DFT results

KCdSbCl6 [P312], (11-20) surface, 6.8 Å film
functional: DFT (PBEsol)
specific surface energy: 0.1 J m-2

rhombohedral Y3Se2 [No. 166], (11-20) surface, 5.8 Å film
functional: DFT (r2SCAN)
specific surface energy: 1.0 J m-2

monoclinic Ba2Cu2HfS5 [No. 12], (010) surface, 7.8 Å film
functional: PET-MAD-S 1.6 (machine-learned potential)
specific surface energy: 0.6 J m-2

TaZn3 [P63/mmc], (0001) surface, 15.5 Å film
functional: optB86b-vdW
remark: doubtful: it includes the strain energy of another functional's geometry
specific surface energy: 2.0 J m-2

tetragonal CaRu2As2 [No. 139], (100) surface, 6.2 Å film
functional: DFT (PBEsol)
specific surface energy: 1.7 J m-2

Ga2BiSbO8 [Cmmm], (100) surface, 9.7 Å film
functional: DFT (r2SCAN)
specific surface energy: 1.9 J m-2

tetragonal PdAgZn2 [No. 123], (110) surface, 6.0 Å film
functional: DFT (PBEsol)
specific surface energy: 1.3 J m-2

hexagonal Al3As2Sb [No. 186], (10-10) surface, 3.6 Å film
functional: DFT (PBEsol)
specific surface energy: 0.6 J m-2

rhombohedral Zr2ZnN [No. 166], (11-20) surface, 4.9 Å film
functional: HISS+SOC
remark: doubtful: it includes the strain energy of another functional's geometry
specific surface energy: 2.0 J m-2

tetragonal Fe2TlSe2 [No. 139], (100) surface, 7.2 Å film
functional: DFT (r2SCAN)
specific surface energy: 0.4 J m-2

tetragonal NiAl4 [No. 139], (110) surface, 3.9 Å film
functional: DFT (LDA)
specific surface energy: 1.5 J m-2

rhombohedral Ir2Pd3 [No. 166], (10-11) surface, 9.4 Å film
functional: hybrid DFT (HSE06)
remark: doubtful: it includes the strain energy of another functional's geometry
specific surface energy: 2.1 J m-2

monoclinic PdAuAg4 [No. 12], (010) surface, 4.1 Å film
functional: DFT (r2SCAN)
specific surface energy: 1.2 J m-2

CoNiB [Fdd2], (010) surface, 4.6 Å film
functional: DFT (LDA)
remark: doubtful: it includes the strain energy of another functional's geometry
specific surface energy: 2.8 J m-2

LaSc5Zn4 [P4/mmm], (101) surface, 9.8 Å film
functional: DFT (LDA)
remark: doubtful: it includes the strain energy of another functional's geometry
specific surface energy: 1.5 J m-2

monoclinic PdAu3Al [No. 12], (001) surface, 18.4 Å film
functional: hybrid DFT (HSE06)
remark: doubtful: it includes the strain energy of another functional's geometry
specific surface energy: 1.1 J m-2

orthorhombic AgCuAu2Sn2 [No. 67], (010) surface, 6.6 Å film
functional: r2SCAN+D3(BJ)+SOC
remark: doubtful: it includes the strain energy of another functional's geometry
specific surface energy: 1.0 J m-2

trigonal Nb4V2Mo3 [No. 164], (10-10) surface, 7.8 Å film
functional: DFT (LDA)
remark: doubtful: it includes the strain energy of another functional's geometry
specific surface energy: 3.2 J m-2

cubic RbKCl2 [No. 225], (110) surface, 5.4 Å film
functional: DFT (r2SCAN)
specific surface energy: 0.2 J m-2

orthorhombic La3Pt2NiZnSn2 [No. 38], (010) surface, 19.4 Å film
functional: DFT (r2SCAN)
specific surface energy: 1.0 J m-2

orthorhombic Sc3Ga2N5 [No. 71], (001) surface, 7.7 Å film
functional: rMS-RPBEl
remark: doubtful: it includes the strain energy of another functional's geometry
specific surface energy: 2.5 J m-2

α-nickel monosulfide [No. 194], (10-10) surface, 11.8 Å film
functional: PET-MAD-S 1.6 (machine-learned potential)
specific surface energy: 0.4 J m-2

orthorhombic Ba3Al2Ge2 [No. 71], (100) surface, 4.3 Å film
functional: DFT (r2SCAN)
specific surface energy: 0.7 J m-2

orthorhombic Ca2Pt2Cd [No. 71], (010) surface, 11.6 Å film
functional: DFT (PBEsol)
specific surface energy: 1.2 J m-2

monoclinic Bi2InO4F [No. 12], (010) surface, 5.1 Å film
functional: vdW-DF-cx
remark: doubtful: it includes the strain energy of another functional's geometry
specific surface energy: 1.4 J m-2

MoCr3Rh4 [I4/mmm], (100) surface, 5.6 Å film
functional: DFT (LDA)
remark: not the ground state; doubtful: it includes the strain energy of another functional's geometry
specific surface energy: 3.4 J m-2

trigonal KTlAu2Te2 [No. 164], (11-20) surface, 7.0 Å film
functional: PET-MAD-S 1.6 (machine-learned potential)
specific surface energy: 0.2 J m-2

orthorhombic Hf3Zr6N [No. 36], (010) surface, 8.4 Å film
functional: DFT (PBEsol)
specific surface energy: 1.9 J m-2

rhombohedral Ru4Co [No. 166], (10-11) surface, 9.1 Å film
functional: DFT (PBEsol)
specific surface energy: 3.2 J m-2

tetragonal BaGa4 [No. 139], (100) surface, 6.8 Å film
functional: DFT (r2SCAN)
specific surface energy: 0.8 J m-2

hexagonal HfCu2 [No. 191], (11-20) surface, 12.7 Å film
functional: vdW-DF3-opt2
remark: doubtful: it includes the strain energy of another functional's geometry
specific surface energy: 2.2 J m-2

tetragonal MnGaGe [No. 139], (001) surface, 23.0 Å film
functional: hybrid DFT (HSE06)
remark: doubtful: it includes the strain energy of another functional's geometry
specific surface energy: 0.6 J m-2